{"compound": "BaSrTl2I6", "space_group": "R3", "method": "r2SCAN meta-GGA", "arithmetic mean of the Voigt and Reuss shear moduli [GPa]": 3.46, "polycrystalline Young's modulus (Hill) [GPa]": 9.62, "elastic modulus C11 [GPa]": 20.20, "elastic modulus C12 [GPa]": 14.42, "elastic modulus C13 [GPa]": 12.72, "elastic modulus C33 [GPa]": 15.65}
{"compound": "PdCo₂Fe₃", "space_group": "No. 123", "system": "(110)-oriented surface, 5.8 Å thick film", "method": "DFT (PBEsol)", "average DOS within approximately ±0.2 eV of the Fermi level [states/eV per atom]": 0.875, "highest spin magnetic moment among all atomic sites [Bohr magnetons]": 2.984}
{"compound": "Zn₃Cd₃Se₂Te₄", "space_group": "No. 6", "system": "Cl_Se center (next to 4 Cd), 1-in-4 replacement", "method": "r2SCAN meta-GGA", "a-axis length [angstrom]": 7.581, "b-axis lattice constant [angstrom]": 4.407, "unit-cell edge length c [angstrom]": 10.81, "average nearest-neighbor distance at the 4-coordinate dopant site [angstrom]": 2.770, "volumetric strain based on volume per atom [%]": 1.397}
{"compound": "Zn₂HgMgTe₄", "space_group": "No. 160", "system": "In_Zn center (site 2 of 2), 1-in-8 replacement", "method": "HSE06 hybrid DFT", "theoretical ε(lowest unoccupied) − ε(highest occupied) [eV]": 0.000}
{"compound": "RhAcH₆", "space_group": "No. 166", "system": "Ni_Rh center, 1-in-4 replacement", "method": "r2SCAN meta-GGA", "a-axis length [angstrom]": 4.777, "unit-cell edge length c [angstrom]": 12.06, "average nearest-neighbor distance at the 6-coordinate dopant site [angstrom]": 1.522, "volumetric strain based on volume per atom [%]": -1.809}
{"compound": "NaCu3Hg2Ge2S8", "space_group": "C2", "method": "PET-MAD-S 1.6 (machine-learned potential)", "E_form [eV atom⁻¹]": -0.48}
{"compound": "MgHgO2", "space_group": "R-3m", "method": "revPBE0", "volume [Å³/atom]": 13.7}
{"compound": "Ga4Al2PAs5", "space_group": "Pm", "system": "neutral Cu interstitial, 24-atom cell", "method": "WC", "theoretical largest spacing between adjacent energy levels near the Fermi level [eV]": 0.765, "theoretical ε(lowest unoccupied) − ε(highest occupied) [eV]": 0.000}
{"compound": "Ni2Se3S", "system": "neutral S vacancy in a sheet, 36-atom cell, from the pure elements", "method": "HSE06 hybrid DFT", "remark": "doubtful: it includes the strain energy of another functional's geometry", "formation enthalpy [eV]": 0.80}
{"compound": "Sn₂AlPt₉", "space_group": "No. 123", "system": "Ni_Pt center (site 3 of 4), 1-in-36 replacement", "method": "r²SCAN+rVV10", "remark": "doubtful: it includes the strain energy of another functional's geometry", "substitution energy E_sub [eV]": 0.29}
{"compound": "PdBaO₃", "space_group": "No. 186", "system": "(101̄0)-oriented surface, 14.7 Å thick film", "method": "HISS", "remark": "doubtful: it includes the strain energy of another functional's geometry", "specific surface energy [J/m²]": 0.52}
{"compound": "MgSbSe₂I", "space_group": "No. 12", "system": "(100)-oriented surface, 13.2 Å thick film", "method": "r2SCAN meta-GGA", "valence band maximum below the vacuum level [eV]": 5.69}
{"compound": "Au₄LaBa", "space_group": "No. 191", "system": "(112̄0)-oriented surface, 4.8 Å thick film", "method": "HISS", "remark": "doubtful", "average DOS within approximately ±0.2 eV of the Fermi level [states/eV per atom]": 0.371}
{"compound": "ZrPt5Zn4", "space_group": "P4/mmm", "system": "neutral Pt vacancy (site 2 of 3), 40-atom cell, from the pure elements", "method": "r²SCAN+rVV10+SOC", "remark": "doubtful: it includes the strain energy of another functional's geometry", "formation enthalpy [eV]": 2.45}
{"compound": "In₄Se₃S", "space_group": "No. 6", "system": "2D sheet, 2-layer", "method": "r²SCAN+D3(BJ)", "remark": "doubtful", "electron affinity [eV]": 4.38}
{"compound": "Zn₅CdTe₆", "space_group": "No. 156", "system": "Va_Te[0] center (site 5 of 6), 36-atom cell, chemical potentials of the pure elements", "method": "HSE06 hybrid DFT", "remark": "doubtful: it includes the strain energy of another functional's geometry", "formation enthalpy [eV]": 3.30}